Computed values

crystal & symmetry & case & method & cell volume per atom [Å³/atom] \\
\hline
BaLa5Ga3 & No. 62 & - & DFT (r2SCAN) & 32.7 \\
YCu4In & No. 216 & - & DFT (r2SCAN) & 15.4 \\
Ca3Ag4Au3 & No. 62 & - & DFT (r2SCAN) & 21.9 \\
Zr6Si & No. 57 & - & DFT (r2SCAN) & 21.9 \\
Ti3S4F & No. 194 & - & r2SCAN+rVV10 & 18.0 \\
Mn2Al9 & No. 38 & - & DFT (r2SCAN) & 14.9 \\
Ga2SiS5 & I-42d & - & r2SCAN+rVV10 & 21.1 \\
Y2ZnNiSe5 & No. 1 & - & r2SCAN+rVV10 & 25.2 \\
InSiPS2 & No. 16 & - & r2SCAN+rVV10 & 24.5 \\
BiTi2O5 & P-1 & - & r2SCAN+U+rVV10 & 12.8 \\
In2SiTe5 & No. 84 & - & r2SCAN+rVV10 & 35.5 \\
InNbO3 & No. 2 & - & DFT (r2SCAN) & 17.1 \\
SnNbF6 & No. 14 & - & r2SCAN+rVV10 & 14.4 \\
CaMnSeO4 & P4/mmm & - & r2SCAN+U & 17.0 \\
Zr2TiO6 & No. 141 & - & DFT (r2SCAN) & 13.4 \\
BiGaO2 & No. 14 & - & r2SCAN+rVV10 & 15.0 \\
SmCuZnAs2 & No. 156 & - & r2SCAN+U & 20.1 \\
Ba2CaMnSe4 & No. 36 & - & DFT (r2SCAN) & 30.8 \\
Cu3MgGe4O12 & No. 51 & - & r2SCAN+U & 11.9 \\
CoSnNbO6 & No. 150 & - & r2SCAN+U+rVV10 & 10.6 \\
Eu3Dy2Si3 & No. 193 & - & DFT (r2SCAN) & 26.9 \\
Mo9Si & No. 10 & without spin polarization & DFT (r2SCAN) & 15.3 \\
InGaV2O6 & No. 164 & - & r2SCAN+U & 11.3 \\
Cs2KEuF6 & Fm-3m & - & r2SCAN+rVV10 & 21.1 \\